DFT results

- MnRu in Pmma, orthorhombic: HSE calculated band gap 0.0 eV
- K2SrMgP2 in P-4m2: mBJ calculated direct band gap 2.464 eV
- VW2 in I4/mmm, +3% shear strain between [001] and [110]: GGA-PBEsol electronic DOS in a window of about ±0.2 eV centered on the Fermi energy 0.449 states/eV per atom, average Fermi velocity 6.909 10⁵ m/s, strain energy 4.425 meV per atom, tangential stress 3.080 GPa
- CaMg7 in P-6m2, hexagonal: GGA-PBEsol electronic DOS in a window of about ±0.4 eV centered on the Fermi energy 0.507 states/eV per atom, Hill-averaged shear modulus GH 12.82 GPa, isotropic Young's modulus in the Voigt–Reuss–Hill (VRH) scheme 34.10 GPa, maximum zone-centre phonon frequency ω_max of the modelled cell 243.7 cm^-1, Poisson's ratio (Hill) 0.330, aggregate compressional wave velocity VP 5.327 km/s